With MACE-MPA-0 (machine-learned potential), we obtain for orthorhombic K$_2$ZrRuO$_6$ [Amm2] a shear modulus (VRH average) of 27.68 GPa, a Young's modulus (Voigt–Reuss–Hill average) of 70.16 GPa, a Poisson's ratio (Voigt–Reuss–Hill average) of 0.267, a longitudinal wave velocity of the polycrystalline aggregate of 4.865 km/s, an aggregate shear-wave velocity V$_S$ of 2.742 km/s and a Θ$_D$ (elastic) of 356.5 K.
Calculations on orthorhombic ordered CaGa$_{0.5}$Al$_{0.5}$ [Cmcm] with PET-OMAD-S (machine-learned potential) yield a shear modulus (VRH average) of 27.60 GPa, a Young's modulus (Voigt–Reuss–Hill average) of 67.65 GPa, a Poisson's ratio (Voigt–Reuss–Hill average) of 0.225, a longitudinal wave velocity of the polycrystalline aggregate of 5.050 km/s, an aggregate shear-wave velocity V$_S$ of 3.007 km/s and a Θ$_D$ (elastic) of 343.3 K.
Calculations on SrFeIrP2 [I-4m2] with MACE-MPA-0 (machine-learned potential) yield a shear modulus (VRH average) of 32.90 GPa, a Young's modulus (Voigt–Reuss–Hill average) of 87.32 GPa, an elastic constant C$_{11}$ of 177.8 GPa, an elastic constant C$_{12}$ of 47.03 GPa, an elastic constant C$_{13}$ of 60.35 GPa and an elastic constant C$_{33}$ of 94.97 GPa.
Calculations on CaAl2Ge2O8 [P-3] with PET-OMat-S (machine-learned potential) yield a shear modulus (VRH average) of 39.81 GPa, a Young's modulus (Voigt–Reuss–Hill average) of 103.9 GPa, an elastic constant C$_{11}$ of 165.5 GPa, an elastic constant C$_{12}$ of 75.71 GPa, an elastic constant C$_{13}$ of 45.59 GPa and an elastic constant C$_{33}$ of 144.6 GPa.